Computed values

According to CCSD(T)//ωB97X-D3(BJ), the gas-phase dissociation Hdmamp → CH2NMe2 + (CH3)2COH (parent molecule: 1-dimethylamino-2-methyl-2-propanol) (remark: not checked against measurements) has a bond dissociation energy D_0 of 3.34 eV.